| Compound | Space group | System | Functional | Remark | Result |
|---|---|---|---|---|---|
| monoclinic La$_4$N$_2$Se$_3$ | C2/c, no. 15 | Cl on the Se site (Cl$_{Se}$) (14-fold site), on 1 of 12 sublattice sites | r²SCAN+D4 | doubtful: it includes the strain energy of another functional's geometry | energy of substitution -0.08 eV |
| orthorhombic Al$_2$GaCuIr$_2$Ti$_3$(0 1 0) | Amm2, no. 38 | slab thickness = 6.2 Å | HSE06 | - | work function φ 4.61 eV |